DFT results

| Crystal | Space group | Case | Theory | Remark | Highest optical phonon frequency at Γ [cm-1] |
|---|---|---|---|---|---|
| F$_{2}$K$_{3}$N$_{4}$Rb | #8 | - | r2SCAN | without LO-TO splitting | 1944 |
| Ag$_{2}$LaSe$_{6}$Sr$_{2}$Y | #8 | cell parameters taken from Sr$_{2}$YLuAg$_{2}$Se$_{6}$ | r2SCAN | without LO-TO splitting | 206 |
| Sc$_{2}$ZnSnO$_{6}$ (scandium zinc tin oxide) | #146 | [0001] axis strained by +2%, remaining dimensions unchanged | PBEsol | without LO-TO splitting | 620 |
| SbScSe$_{2}$Te | #8 | - | r2SCAN+D3(BJ) | without LO-TO splitting | 260 |
| Na$_{2}$InScS$_{4}$ (sodium indium scandium sulfide) | #164 | - | r2SCAN | without LO-TO splitting | 367 |
| Hg3Zn2S4Te | R3m | - | Stillinger-Weber (force field) | without LO-TO splitting | 436 |
| BrFSn | #12 | under an applied pressure of 6 GPa | rVV10 | without LO-TO splitting | 271 |
| Hf2SSeTe2 | Pm | - | r2SCAN+D3(BJ) | without LO-TO splitting | 276 |